DFT results

- LuSeO₃Cl in Pnma: r²SCAN largest principal value of the r2SCAN BTE lattice thermal conductivity tensor at 300 K 3.78 W m⁻¹ K⁻¹
- Nd3Cu4Sn2Ge2 in Immm: GGA-PBEsol ρ(300 K) for 8 nm × 8 nm wire 29.4 uOhm cm
- CuHg2BS4 in I-4: r2SCAN+rVV10 B_0 85 GPa
- BiLa₃O in Pm-3m: the Boltzmann equation for a metal (on r2SCAN's electron-phonon coupling, with PBEsol's spin-orbit correction) conduction-electron mean free path at 300 K calculated with r2SCAN plus any correction for spin-orbit interaction 1.7 nm, r2SCAN electron-phonon resistivity at 300 K, SOC-corrected where applicable 64.82 uOhm cm, ρ(300 K) for 8 nm × 8 nm wire (r2SCAN, SOC-corrected where applicable) 73.5 uOhm cm, Drude momentum relaxation time of electrons at 300 K in r2SCAN, with any spin-orbit coupling correction included 3.0 fs, maximum-to-minimum directional resistivity ratio from r2SCAN with any spin-orbit coupling correction 1.00, electrical resistivity due to phonon scattering at 300 K in the direction of highest conductivity (r²SCAN plus any spin-orbit coupling correction) 64.82 uOhm cm